Computed values

Calculations on ordered GaP0.8As0.2(010) surface [No. 8] (7.9 Å thick film) with rev-vdW-DF2 yield an ionization potential (IP) of 5.3 eV.
Calculations on Ga substituting for Ir in ThIr [Cmcm] (1 in 12) with r2SCAN meta-GGA (remark: doubtful: the average over energy may be far from the value at the Fermi level itself, and can even change the other way) yield an electronic DOS in a window of about ±0.4 eV centered on the Fermi energy of 0.576 states/eV per atom.
Calculations on TiV3Al2C2(11-20) surface [No. 156] (5.8 Å thick film) with revPBE yield an electronic DOS in a window of about ±0.2 eV centered on the Fermi energy of 0.665 states/eV per atom.
With DFT (PBEsol), we obtain for a substitutional magnesium impurity at the manganese site in L21 Ni2MnSn (with 12.5% magnesium) an electronic DOS in a window of about ±0.4 eV centered on the Fermi energy of 0.617 states/eV per atom, a DOS spin polarization near E_F of -22.65 %, a net μ_spin per cell of 27.89 Bohr magnetons and a largest atomic spin magnetic moment of 3.472 Bohr magnetons.
Calculations on ordered Pt5CdAs0.5P0.5 [No. 139] with PET-OMat-S (machine-learned potential) yield a transverse elastic wave velocity in the polycrystal of 1.762 km s⁻¹ and a Debye temperature derived from elastic moduli of 232.8 K.
Calculations on Ni4InSb(11-20) surface [No. 187] (6.3 Å thick film) with DFT (PBE) yield a vacuum work function of 4.6 eV.
Calculations on a neutral native germanium interstitial in ordered Sn0.5Ge0.5 [No. 164] (36-site supercell, μ_Ge at the Ge-rich limit) with PET-OMat-S (machine-learned potential) yield a formation energy E_f of 0.6 eV.
Calculations on wurtzite AlAs(10-10) surface (13.8 Å thick film) with PBE+D3(BJ) (remark: doubtful: it includes the strain energy of another functional's geometry) yield a specific surface energy of 0.9 J/m^2.
Calculations on La4Pt4Bi3Sb [No. 215] with PBEsol0 yield a theoretical energy band gap of 0.6 eV.
With r2SCAN meta-GGA, we obtain for WN [No. 186] an electronic DOS in a window of about ±0.4 eV centered on the Fermi energy of 0.639 states/eV per atom.
Calculations on a neutral titanium monovacancy in TiSi3O8 [No. 10] (48-site supercell) with DFT (PBEsol) (remark: doubtful: the moment doesn't fit the electron count, so bands are partly filled on this k-mesh) yield a net μ_spin per cell of 2.381 Bohr magnetons and a largest atomic spin magnetic moment of 0.291 Bohr magnetons.
With WC, we obtain for the (100) surface of WGeSi [I4mm] (4.9 Å film) (remark: doubtful: it includes the strain energy of another functional's geometry) a specific surface energy of 2.4 J/m^2.
With DFT-LDA, we obtain for As2Sb2Se3Te3 [Cm] a volume per atom of 27 Å³/atom.
Calculations on Ag2CuAl [No. 119] with PET-OMat-S (machine-learned potential) yield a ΔH_f of -0.1 eV per atom.
Calculations on a sheet of MgSn2O3 [No. 12] (1L) with PBE+D3(BJ) yield an E_vac − E_CBM of 2.5 eV.
With HSE06 hybrid DFT, we obtain for a sheet of GeBi2Te4 [No. 166] (1L) an ionization potential (IP) of 5.5 eV.
Calculations on SbI3Cl3F5 [No. 1] with PBE0 yield a theoretical energy band gap of 3.4 eV.
Calculations on ordered Ge0.1Si0.9 [No. 8] with r2SCAN meta-GGA yield a theoretical maximum gap around the Fermi energy of 0.758 eV and a theoretical energy gap between occupied and unoccupied states of 0.758 eV.
Calculations on the (11-20) surface of CdZnTe2 [P3m1] (13.3 Å film) with DFT (PBEsol) yield a specific surface energy of 0.2 J/m^2.
Calculations on LaNi2P2(100) surface [No. 139] (4.0 Å thick film) with r2SCAN meta-GGA yield an electronic DOS in a window of about ±0.2 eV centered on the Fermi energy of 0.522 states/eV per atom.
With DFT-LDA, we obtain for CsNC [Amm2] a theoretical E_g (direct) of 5.065 eV.
Calculations on C15 ZrZn2 [No. 227] with r2SCAN meta-GGA yield a lattice parameter a of 7.349 Å. Experimentally, it has a = 7.394 Å (MgCu2 type (C15)).
With HSE06@PBE, we obtain for rutile SnO2(110) surface [No. 136] (13.5 Å thick film) an E_vac − E_CBM of 6.4 eV. In experiments on SnO2 (P42/mnm), the electron affinity is 4.3 eV.
With MACE-MPA-0+D3(BJ) (machine-learned potential), we obtain for ZnZrO3 [No. 12] a volume per atom of 14 Å³/atom.